When Sc4Pd2AgZn in R-3m, rhombohedral is calculated with r2SCAN meta-GGA, the average QTAIM atomic volume of Sc is 11.5 Å3, the average QTAIM atomic volume of Pd is 27.4 Å3, the average QTAIM atomic volume of Ag is 25.2 Å3 and the average QTAIM atomic volume of Zn is 22.1 Å3.

We ran r2SCAN meta-GGA on Rh3Au2In8 in Cmmm, orthorhombic and found that its average QTAIM atomic volume of Rh is 20.0 Å3, its average QTAIM atomic volume of Au is 25.5 Å3 and its average QTAIM atomic volume of In is 19.8 Å3.

We ran r2SCAN meta-GGA on CaAu3Ga in Pa-3, cubic and found that its average QTAIM atomic volume of Ca is 12.9 Å3, its average QTAIM atomic volume of Au is 23.4 Å3 and its average QTAIM atomic volume of Ga is 14.1 Å3.

When Rb4NaMn3Br12 in Im-3m, cubic is calculated with r²SCAN+U+rVV10, the average QTAIM atomic volume of Rb is 29.8 Å3, the average QTAIM atomic volume of Na is 8.6 Å3, the average QTAIM atomic volume of Mn is 11.4 Å3 and the average QTAIM atomic volume of Br is 37.3 Å3.

When G-phase Hf6Co16Ge7 is calculated with r2SCAN meta-GGA, the average QTAIM atomic volume of Hf is 14.5 Å3, the average QTAIM atomic volume of Co is 12.2 Å3 and the average QTAIM atomic volume of Ge is 13.9 Å3.

When IrTlPbH6 in P3m1, trigonal is calculated with r2SCAN meta-GGA, the average QTAIM atomic volume of Ir is 19.5 Å3, the average QTAIM atomic volume of Tl is 30.0 Å3, the average QTAIM atomic volume of Pb is 26.0 Å3 and the average QTAIM atomic volume of H is 7.4 Å3.

When Li4MgPt2Al in P-4m2, tetragonal is calculated with r2SCAN meta-GGA, the average QTAIM atomic volume of Li is 3.4 Å3, the average QTAIM atomic volume of Mg is 7.4 Å3, the average QTAIM atomic volume of Pt is 42.3 Å3 and the average QTAIM atomic volume of Al is 9.5 Å3.

We ran r2SCAN meta-GGA on Mn2Rh5ZnB2 in P4/mbm, tetragonal and found that its average QTAIM atomic volume of Mn is 10.8 Å3, its average QTAIM atomic volume of Rh is 15.7 Å3, its average QTAIM atomic volume of Zn is 10.8 Å3 and its average QTAIM atomic volume of B is 6.6 Å3.

We ran r2SCAN meta-GGA on AgBSe2 in Cc and found that its average QTAIM atomic volume of Ag is 22.7 Å3, its average QTAIM atomic volume of B is 9.1 Å3 and its average QTAIM atomic volume of Se is 30.7 Å3.

When Na2AgOsCl8 in P2/m, monoclinic is calculated with r²SCAN+rVV10, the average QTAIM atomic volume of Na is 9.1 Å3, the average QTAIM atomic volume of Ag is 20.2 Å3, the average QTAIM atomic volume of Os is 13.2 Å3 and the average QTAIM atomic volume of Cl is 29.8 Å3.

We ran r²SCAN+U on La2MgCrO6 in P-1 and found that its average QTAIM atomic volume of La is 17.4 Å3, its average QTAIM atomic volume of Mg is 4.3 Å3, its average QTAIM atomic volume of Cr is 6.5 Å3 and its average QTAIM atomic volume of O is 12.0 Å3.

We ran r2SCAN meta-GGA on ZnScF5 in C2/c, monoclinic and found that its average QTAIM atomic volume of Zn is 9.3 Å3, its average QTAIM atomic volume of Sc is 8.2 Å3 and its average QTAIM atomic volume of F is 15.3 Å3.

We ran r2SCAN meta-GGA on YbZn2As2 in P-3m1 and found that its average QTAIM atomic volume of Yb is 16.6 Å3, its average QTAIM atomic volume of Zn is 14.9 Å3 and its average QTAIM atomic volume of As is 27.8 Å3.

We ran r2SCAN meta-GGA on AgAl5 in P-3m1, trigonal and found that its average QTAIM atomic volume of Ag is 19.0 Å3 and its average QTAIM atomic volume of Al is 15.6 Å3.

We ran r2SCAN meta-GGA on Ce3Tl in Pm-3m, cubic and found that its average QTAIM atomic volume of Ce is 27.0 Å3 and its average QTAIM atomic volume of Tl is 37.1 Å3.

We ran r²SCAN+rVV10 on ZrGeTe3Se in Cmc21, orthorhombic and found that its average QTAIM atomic volume of Zr is 14.5 Å3, its average QTAIM atomic volume of Ge is 19.9 Å3, its average QTAIM atomic volume of Te is 36.0 Å3 and its average QTAIM atomic volume of Se is 30.4 Å3.

We ran r²SCAN+rVV10 on Rb3NaSe2 in Ibam, orthorhombic and found that its average QTAIM atomic volume of Rb is 31.5 Å3, its average QTAIM atomic volume of Na is 10.5 Å3 and its average QTAIM atomic volume of Se is 53.1 Å3.

We ran r2SCAN meta-GGA on Y6RhAg5 in Cmmm, orthorhombic and found that its average QTAIM atomic volume of Y is 16.7 Å3, its average QTAIM atomic volume of Rh is 31.2 Å3 and its average QTAIM atomic volume of Ag is 29.2 Å3.

We ran r2SCAN meta-GGA on LaNiSi in I41md, tetragonal and found that its average QTAIM atomic volume of La is 21.8 Å3, its average QTAIM atomic volume of Ni is 18.0 Å3 and its average QTAIM atomic volume of Si is 21.5 Å3.

When Sr2Ag4InGe3 in P-4m2, tetragonal is calculated with r2SCAN meta-GGA, the average QTAIM atomic volume of Sr is 19.7 Å3, the average QTAIM atomic volume of Ag is 22.9 Å3, the average QTAIM atomic volume of In is 23.5 Å3 and the average QTAIM atomic volume of Ge is 23.5 Å3.

When Ac2IrBr in R-3m, rhombohedral is calculated with r²SCAN+rVV10, the average QTAIM atomic volume of Ac is 28.5 Å3, the average QTAIM atomic volume of Ir is 35.5 Å3 and the average QTAIM atomic volume of Br is 38.9 Å3.

We ran r2SCAN meta-GGA on Ba12InSi5 in Immm, orthorhombic and found that its average QTAIM atomic volume of Ba is 36.6 Å3, its average QTAIM atomic volume of In is 73.1 Å3 and its average QTAIM atomic volume of Si is 42.9 Å3.

We ran r2SCAN meta-GGA on ZrTiSi2 in Pmn21, orthorhombic and found that its average QTAIM atomic volume of Zr is 14.7 Å3, its average QTAIM atomic volume of Ti is 11.0 Å3 and its average QTAIM atomic volume of Si is 19.6 Å3.

We ran r²SCAN+U+rVV10 on ZrTiBr6 in P-1, triclinic and found that its average QTAIM atomic volume of Zr is 12.8 Å3, its average QTAIM atomic volume of Ti is 11.7 Å3 and its average QTAIM atomic volume of Br is 36.5 Å3.